Calculated properties

We ran LAK on r²SCAN geometries on an O atom (bonded to 2 In, 1 Ga and 1 Zn; 3.26 Å from the defect) at an O vacancy (charge +2; the missing O was bonded to 1 In, 1 Ga and 1 Zn; nearest metals In at 2.2 Å, Ga at 2.5 Å, Zn at 2.7 Å, Zn at 2.7 Å and In at 3.5 Å) in non-crystalline In–Ga–Zn oxide with [In]:[Ga]:[Zn] = 3:2:1 (remark: such values missed their lab check; a learned potential made the glass) and found that its C_Q(¹⁷O) is -2.13 MHz.
When an O atom (bonded to 1 In and 2 Ga at 1.85 to 2.13 Å) in non-crystalline In–Ga–Zn oxide with [In]:[Ga]:[Zn] = 1:4:1 (defect-free, melt-quenched sample 3) is calculated with LAK on r²SCAN geometries (remark: such values missed their lab check; a learned potential made the glass), the C_Q(¹⁷O) is 4.68 MHz.